First-principles data

r2SCAN gives the point defect Ga_Hf in ordered Hf0.5Zr0.5O2 [Pc] (defect with net charge -1 in the polar orthorhombic polymorph, (001) planes occupied alternately by hafnium and zirconium) (remark: such values missed their lab check, which had only other elements) a Zr 3d XPS binding energy shift from the pristine host (initial-state approximation, one atom 3.3 Å away from the defect center) of -0.21 eV, a Zr 3d ΔBE (initial state, defective minus perfect crystal, 2-atom average at 3.4 Å from the defect center) of -0.17 eV, a Zr 3d ΔBE (initial state, defective minus perfect crystal, 2-atom average at 3.6 Å from the defect center) of -0.22 eV and a Zr 3d XPS binding energy shift from the pristine host (initial-state approximation, one atom 4.1 Å away from the defect center) of -0.32 eV.